DFT results

Hf2TiCrN4 (I-4m2) by WC → magnetization M 0.3 μ_B/atom